Computed values

YFe4B (P6/mmm, no. 191)
functional: DFT (r2SCAN)
cell volume per atom: 13 A^3/atom

SrZnCr2O8 (R-3)
functional: DFT (r2SCAN)
C11: 119 GPa
C12: 44.7 GPa
C13: 41.7 GPa
C33: 79.5 GPa
C44: 34.0 GPa
C14: 8.8 GPa